DFT results

Nb2W2Se7Te in Cm / r2SCAN+rVV10 (remark: doubtful: it includes the strain energy of another functional's geometry) / formation energy per atom: -0.70 eV per atom
WN (tungsten mononitride) in P6_3mc, (10-10)-oriented surface, 5.1-Å-thick slab / rev-vdW-DF2 / workfunction: 5.23 eV [lab value: WN (phase not stated): work function 5 eV (capacitor top electrode material)]